Computed values

Task: estimate the HSE06 hybrid DFT result for Mo6ZnSi (Pm-3, #200).
Answer: density of electronic states g(E) within roughly 0.2 eV on either side of the Fermi level 0.347 states/eV per atom

Q: What does HSE06 hybrid DFT give for RhCu2Al (P4/mmm, #123)?
A: The density of electronic states g(E) within roughly 0.2 eV on either side of the Fermi level is 0.180 states/eV per atom and the mean magnitude of the group velocity on the Fermi surface is 8.387 10⁵ m/s.

Task: estimate the r2SCAN meta-GGA result for MnP-type PdSi (-2.4% biaxial strain in the (100) plane).
Answer: density of electronic states g(E) within roughly 0.2 eV on either side of the Fermi level 0.260 states/eV per atom and mean biaxial stress (tension positive) -5.759 GPa

Q: What does rMS-RPBEl give for MgTiNi4 (F-43m, #216) (on the lattice of MgHfNi4)?
A: The density of electronic states g(E) within roughly 0.2 eV on either side of the Fermi level is 0.763 states/eV per atom.

Q: What does r2SCAN meta-GGA give for YMnCo4 (F-43m, #216)?
A: The density of electronic states g(E) within roughly 0.2 eV on either side of the Fermi level is 0.997 states/eV per atom, the spin polarization near EF is -73.32 % and the largest atomic spin magnetic moment is 3.960 Bohr magnetons.

Task: estimate the MS-PBEl result for LaMgAuAg (R3m, #160).
Answer: density of electronic states g(E) within roughly 0.2 eV on either side of the Fermi level 0.666 states/eV per atom and mean magnitude of the group velocity on the Fermi surface 5.109 10⁵ m/s

Task: estimate the HSE06 hybrid DFT result for NbMoRh2Al4 (P-4m2, #115).
Answer: density of electronic states g(E) within roughly 0.2 eV on either side of the Fermi level 0.460 states/eV per atom

Q: What does v2-sregTM give for Heusler MnCo2Si (+1.5% biaxial strain in the (110) plane)?
A: The density of electronic states g(E) within roughly 0.2 eV on either side of the Fermi level is 0.319 states/eV per atom, the mean magnitude of the group velocity on the Fermi surface is 4.934 10⁵ m/s, the spin polarization near EF is 99.95 % and the largest atomic spin magnetic moment is 2.991 Bohr magnetons.
In experiments on unstrained MnCo2Si (Heusler, Fm-3m), the ordered moment is 3.57 μB (for Mn).

Q: What does AM05 give for Mo2Al3 (P4/m)?
A: The density of electronic states g(E) within roughly 0.2 eV on either side of the Fermi level is 0.601 states/eV per atom.

Task: estimate the HSE06 hybrid DFT result for Zr4Ga2CN (P-3m1, #164) (remark: doubtful: the average over energy may be far from the value at the Fermi level itself, and can even change the other way).
Answer: density of electronic states g(E) within roughly 0.2 eV on either side of the Fermi level 0.275 states/eV per atom

Q: What does HSEsol give for fluorite-type PtIn2 (+4.5% shear strain between [110] and [001])?
A: The density of electronic states g(E) within roughly 0.2 eV on either side of the Fermi level is 0.324 states/eV per atom, the mean magnitude of the group velocity on the Fermi surface is 13.23 10⁵ m/s, the strain-induced change in total energy is 6.259 meV per atom and the stress in shear is 1.853 GPa.

Task: estimate the r2SCAN meta-GGA result for Nb3Ni2 (I4/mmm, #139) (on the lattice of Nb3Pd2).
Answer: density of electronic states g(E) within roughly 0.2 eV on either side of the Fermi level 1.004 states/eV per atom

Q: What does WC give for Zr2B (R3m, #160)?
A: The density of electronic states g(E) within roughly 0.2 eV on either side of the Fermi level is 0.808 states/eV per atom.

Task: estimate the HSE06 hybrid DFT result for CoAgCu3 (R3m).
Answer: density of electronic states g(E) within roughly 0.2 eV on either side of the Fermi level 0.261 states/eV per atom, spin polarization near EF -12.70 % and largest atomic spin magnetic moment 1.940 Bohr magnetons

Q: What does r2SCAN meta-GGA give for Ti2SiGe3 (Cm)?
A: The density of electronic states g(E) within roughly 0.2 eV on either side of the Fermi level is 0.499 states/eV per atom, the ħω_p (directional average) is 5.996 eV and the product of resistivity and electron mean free path, averaged over directions is 9.687 10⁻¹⁶ Ω m².

Q: What does PBEsol+SOC give for Ti3Mo2Rh (P4/mmm, #123)?
A: The density of electronic states g(E) within roughly 0.2 eV on either side of the Fermi level is 1.028 states/eV per atom.

Q: What does DFT (PBEsol) give for Rh2PdGa (I4/mmm, #139)?
A: The density of electronic states g(E) within roughly 0.2 eV on either side of the Fermi level is 1.264 states/eV per atom, the mean magnitude of the group velocity on the Fermi surface is 2.309 10⁵ m/s, the G_Hill is 71.45 GPa, the Young's modulus (Voigt–Reuss–Hill average) is 193.9 GPa, the stiffness matrix element C11 is 279.7 GPa and the stiffness matrix element C12 is 193.7 GPa.

Task: estimate the MS1 result for Ta2PdSi2 (Immm).
Answer: density of electronic states g(E) within roughly 0.2 eV on either side of the Fermi level 0.270 states/eV per atom

Task: estimate the r2SCAN+D3(BJ)-ATM result for Cu2GeS2Se (Imm2, #44).
Answer: density of electronic states g(E) within roughly 0.2 eV on either side of the Fermi level 0.035 states/eV per atom

Q: What does r2SCAN+rVV10 give for V3Cu2 (I4/mmm, #139) (at 4 GPa)?
A: The density of electronic states g(E) within roughly 0.2 eV on either side of the Fermi level is 0.680 states/eV per atom.

Q: What does MS2 give for rock-salt GaP (Fm-3m)?
A: The density of electronic states g(E) within roughly 0.2 eV on either side of the Fermi level is 0.523 states/eV per atom and the mean magnitude of the group velocity on the Fermi surface is 8.035 10⁵ m/s.

Q: What does r2SCAN meta-GGA give for Hf2CSn MAX phase (+6.75% shear strain between [1-100] and [0001])?
A: The density of electronic states g(E) within roughly 0.2 eV on either side of the Fermi level is 0.362 states/eV per atom, the strain-induced change in total energy is 25.26 meV per atom and the stress in shear is 6.545 GPa.

Q: What does DFT (PBEsol) give for HfTe (P63mc) (remark: doubtful: the k-mesh, or the interpolation on it, may be too coarse)?
A: The density of electronic states g(E) within roughly 0.2 eV on either side of the Fermi level is 0.644 states/eV per atom and the mean magnitude of the group velocity on the Fermi surface is 1.686 10⁵ m/s.

Q: What does DFT-LDA give for ReMoS3Te (P3m1, #156) (at 3 GPa)?
A: The density of electronic states g(E) within roughly 0.2 eV on either side of the Fermi level is 0.335 states/eV per atom.